Crystal & Space group & System & Theory & Result \\
\hline
PtGeO₃ & Pmma, no. 51 & spin-unpolarized & DFT-r2SCAN & ρ_calc 7.99 g/cm^3; cohesive energy 4.71 eV atom⁻¹ \\
magnesium vanadium oxide (MgVO₂) & P2/c, no. 13 & (201) face & DFT-r2SCAN & E_surf 1.61 J/m² \\
mercury vanadium oxide (HgVO₃) & R3̄c, no. 167 & - & DFT-r2SCAN & B0 212 GPa \\
intermetallic TaV₃Al₁₂ & P4₂/mnm, no. 136 & - & DFT-PBEsol & average volume per atom 14.7 Å³ per atom \\
Heusler Fe₂TiAl & - & double counting: fixed, bands: pbesol, kelvin: 600 & PBEsol+DMFT at 600 K with a fixed double counting, paramagnetic & paramagnetic DMFT band gap 0.0 eV; m*/m_band (DMFT) 1.50; γ_DMFT per f.u. 20.4 mJ/(mol K²); largest dynamically screened local magnetic moment along a single axis in the paramagnetic phase (DMFT) 0.40 Bohr magnetons; largest unscreened (instantaneous) local moment along one axis within DMFT 1.73 Bohr magnetons \\
Ca2CuTaO6 & P21/c & - & DFT-r2SCAN & G 90 GPa; Young's modulus of elasticity 230 GPa \\
TiNbSn2 & P1 & - & DFT-r2SCAN & average volume per atom 20.2 Å³ per atom \\
tin sulfide (SnS₃) & P1, no. 1 & - & r2SCAN+rVV10 & heat of formation -0.38 eV atom⁻¹ \\
VSn & P-1 & - & DFT-r2SCAN & ρ_calc 7.48 g/cm^3; cohesive energy 4.01 eV atom⁻¹; Fermi-level density of states 0.545 per eV per atom \\
La2MgGeO6 & R3 & - & r2SCAN+U & average volume per atom 11.8 Å³ per atom \\
intermetallic CoZn₂In & P4̄2₁m, no. 113 & - & DFT-r2SCAN & magnetic moment per atom 0.25 μB per atom \\
Co₈(AsPO₇)(P₂O₇)₃ & P1, no. 1 & - & r2SCAN+U & G 54 GPa; Young's modulus of elasticity 141 GPa \\
CuIn3Si2 & Pbcm & - & DFT-r2SCAN & ρ_calc 5.85 g/cm^3; formation energy ΔEcp relative to the most competing phases 79 meV atom⁻¹; cohesive energy 3.36 eV atom⁻¹; Fermi-level density of states 0.28 per eV per atom \\
magnesium vanadium oxide (Mg₃VO₄) & Pm3̄m, no. 221 & - & r2SCAN+U & ρ_calc 4.08 g/cm^3; formation energy ΔEcp relative to the most competing phases 18 meV atom⁻¹ \\
cesium cobalt iron oxide (Cs₃CoFe₃O₈) & P1, no. 1 & - & DFT-HSE06 & heat of formation -1.61 eV atom⁻¹ \\
Cr4SeS5 & C2 & - & r2SCAN+rVV10 & G 62 GPa; Young's modulus of elasticity 155 GPa \\